| compound | space group | system | method | result |
|---|---|---|---|---|
| RhNiP | No. 129 | Au_{Ni}, substitution level 1/8 | r²SCAN+rVV10 | density of states within about 0.4 eV of the Fermi level 0.232 states/eV per atom |
| Ga3AlP2Sb2 (11-20) | No. 156 | 4.1 Å thick film | DFT (r2SCAN) | electron affinity 3.81 eV |